crystal; space group; system; method; remark; result
Mo0.75Ta0.25Se2; P63/mmc; random alloy; r²SCAN+rVV10; -; mean atomic volume 20.9 Å3/atom
ZnCoCr4O8; F-43m; (100) surface, ending in half a plane of Co over Cr2O2, from the bulk band edges; DFT-HSE06; -; ionisation energy 5.88 eV
wurtzite aluminum nitride; P6_3mc, #186; Be–Be complex (Be_Al–Be_Al); DFT-HSE06; the host may rearrange around Be_Al–Be_Al(+1); total spin moment for q = +1 1 Bohr magnetons
alpha-quartz silicon dioxide; P3_221, #154; S–Al complex (S_O–Al_Si); DFT-HSE06; "Al_Si–S_O(+3) may not be converged; S_O(+2) may not be converged; the host may rearrange around S_O(+2)"; binding energy for Al_Si[+] + S_O[2+] → (Al_Si–S_O)[3+] (isolated defects minus complex) 4.02 eV